{"formula": "Si", "case": "vanadium at an interstitial site, charge +1, spin 2, about D2d symmetry, nucleus: Si with 4 Si at 2.35 to 2.41 Å and 1 V at 2.74 Å, 2.74 Å from the atom with the most spin, mean of 4 alike", "xc": "PBEsol on HSE06 geometries", "remark": "the ground state is unsure; not a gapped ground state in this method", "spin-up minus spin-down electron count in the atom's Voronoi cell [electrons]": 0.090}